First-principles data

* Sb4Se5S (space group R-3m), (10-14) surface: r2SCAN+rVV10 γ<sub>surf</sub> 0.39 J/m^2
* FeRuSi4 (space group Cmce), (211) surface, no spin: r2SCAN meta-GGA γ<sub>surf</sub> 2.01 J/m^2
* Hf3O (space group P-31m), (0001) surface: GGA-PBEsol γ<sub>surf</sub> 1.52 J/m^2
* (213)-oriented AlCa<sub>2</sub>N<sub>4</sub>Ta surface (space group I-4, tetragonal): r2SCAN meta-GGA (remark: perhaps lowered by a distortion) γ<sub>surf</sub> 1.70 J/m^2